Simulation summary

| Compound | Case | Theory | Remark | Nuclear quadrupole coupling constant C_Q of ⁷¹Ga [MHz] |
|---|---|---|---|---|
| amorphous InGaZnO4 | Ga atom (bonded to 4 O at 1.79 to 1.89 Å), defect-free, quenched sample 1 | HSE06 on r2SCAN geometries | such values missed their lab check; a learned potential made the glass | 17.1 |